Computed values

formula & space group & system & functional & γ_surf [J m⁻²] \\
\hline
Mn6AlSi & P4/mmm & (001) surface & r2SCAN meta-GGA & 2.1 \\
Ca3CdO4 & Imm2 & (001) surface & r2SCAN meta-GGA & 0.8 \\
CuGaTeS(101) slab & I212121, #24 & - & r2SCAN+rVV10 & 0.5 \\
TcFe6Si & Cmmm & (010) surface & r2SCAN meta-GGA & 2.4 \\